{"formula": "LaPt5/ZnTe(110) interface", "xc": "r²SCAN", "specific interfacial energy [J/m^2]": 0.41}
{"formula": "BeCu/AlGaN2(0001) interface", "xc": "r²SCAN", "specific interfacial energy [J/m^2]": 0.12}
{"formula": "Cr2AlC(0001) [P6_3/mmc]/ZnSiO3(100) [C2/c] interface", "xc": "r2SCAN+rVV10 with HSE06 band edges", "remark": "this method failed a lab check: a barrier's change between two metals on one substrate", "n-type barrier height [eV]": 1.01, "p-type barrier height [eV]": 4.54}
{"formula": "Se substituting for Si at the MoSi2(110)/Si(001) interface", "case": "1.12×10¹⁴ cm⁻²", "xc": "HSE06", "remark": "the reference site may not be converged; an idealized interface; the same calculation in r2SCAN failed its lab check", "energy of segregation from the silicon interior to the interface [eV]": -2.30, "segregation energy from bulk MoSi2 [eV]": -2.88, "solute partitioning energy from silicon into MoSi2 [eV]": 0.58}